1. Ag5Br4F2 (C2/m): r²SCAN+rVV10 interband ε2 (0.5 eV) 10, interband ε2 (0.75 eV) 5.4, interband ε2 (1 eV) 2.0, interband ε2 (1.25 eV) 1.2, interband ε2 (1.5 eV) 0.96, interband ε2 (2 eV) 0.39
2. C6H9N3S3 (P63/m): r²SCAN+rVV10 quadrupole coupling size (S) 34.1 MHz, highest NQR line (S) 19.3 MHz
3. Y6Ag5Sn (Immm): r2SCAN meta-GGA calculated band gap 0.00 eV
4. LaMgAgZn (F4̄3m, no. 216): r2SCAN meta-GGA bulk modulus 59 GPa
5. DyCoSi2 (Cmcm): r2SCAN meta-GGA interband ε2 (0.5 eV) 42, interband ε2 (0.75 eV) 33, interband ε2 (1 eV) 21, interband ε2 (1.25 eV) 16, interband ε2 (1.5 eV) 14, interband ε2 (2 eV) 10
6. Sr₃Pd₄Ge₂ (C2/m, no. 12): r2SCAN meta-GGA mean interband ε2 from 800 to 2500 nm 24
7. Na₃Ca₂SbS₆ (C2/m, no. 12): r2SCAN meta-GGA energy above hull 20 meV/atom, cohesive energy 3.73 eV/atom, density 2.85 g/cm³, formation energy with spin-orbit coupling -1.425 eV/atom
8. CaPdZnSi₂ (I4̄m2, no. 119): r2SCAN meta-GGA states at the Fermi level 0.27 per eV per atom
9. Y₂Pd₂Al₃ (C2/m, no. 12): r2SCAN meta-GGA field gradient Vzz (Y) -4.66 ×10²¹ V/m², field gradient's asymmetry (Y) 0.90, field gradient Vzz (Pd) -4.86 ×10²¹ V/m², field gradient's asymmetry (Pd) 0.88, quadrupole coupling size (Pd) 77.5 MHz, highest NQR line (Pd) 20.9 MHz
10. Sn₅O₂(PO₄)₂ (P1̄, no. 2): r2SCAN meta-GGA mean Bader basin volume (Sn) 25.8 Å³, mean Bader basin volume (P) 2.8 Å³, mean Bader basin volume (O) 15.7 Å³
11. SrZn₂(AsO₄)₂ (P2₁/c, no. 14): r2SCAN meta-GGA formation energy -1.88 eV/atom
12. Ti₃Ni₄Zn (R3̄m, no. 166): r2SCAN meta-GGA permittivity at 633 nm (ε1) 7.6, permittivity at 633 nm (ε2) 13